| Crystal | Symmetry | System | lab value | Functional | Remark | Result |
|---|---|---|---|---|---|---|
| monoclinic As$_2$Ga$_3$In$_3$P$_3$Sb | Pm | - | - | LDA | doubtful: it includes the strain energy of another functional's geometry | formation energy -0.19 eV/atom |
| orthorhombic SSn | Pnma | (010) surface plane, 6.0 Å thick film | SSn (Pnma): electron affinity = 3.65 eV (single crystal, 300 K, XPS and IPES) | HSE03 | - | electron affinity 4.17 eV |
| tetragonal N$_2$TiZr | P4/mmm | (110) surface plane, 4.5 Å thick film | - | GGA-PBEsol | - | work function 2.52 eV |
| Cd3SeTe2 | C2 | neutral Te vacancy, 24-atom cell, from the pure elements | - | GGA-PBE | doubtful: it includes the strain energy of another functional's geometry | formation energy 1.68 eV |
| wurtzite InSb | - | (10$\bar{1}$0) surface plane, 11.9 Å thick film | - | r²SCAN | - | surface energy 0.38 J/m2 |
| monoclinic CdHf$_4$Pt | C2/m | (100) surface plane, 5.6 Å thick film | - | r²SCAN | doubtful: it includes the strain energy of another functional's geometry | surface energy 2.81 J/m2 |
| orthorhombic Al$_4$Co$_2$PtRu | Cmmm | neutral Co on the Pt site, 32-atom supercell at -1.5% (001) epitaxial strain, {100} in tetragonal indexing | - | LDA | - | density of states within about 0.4 eV of the Fermi level 0.386 states/eV per atom |
| tetragonal CsH$_2$Rb | P4/mmm | - | - | GGA-PBE | doubtful: it includes the strain energy of another functional's geometry | energy of mixing from RbH and CsH in the Fm-3m structure 10.66 meV/atom |
| Li7Mg | Im-3m | - | - | MEAM (force field) | - | bulk modulus 8 GPa |
| tetragonal MoSi$_4$W | P4/mmm | substitutional vanadium on the W site, substitution level 1/4 | - | GGA-PBE | - | substitution energy -0.32 eV |
| orthorhombic CuO$_4$V | Imma | - | - | rev-vdW-DF2 | - | lattice constant a 5.656 Å; lattice constant b 6.143 Å; lattice constant c 7.569 Å |
| orthorhombic Hf | Cmcm | - | - | r2SCAN+rVV10 | - | density of states within about 0.4 eV of the Fermi level 0.775 states/eV per atom |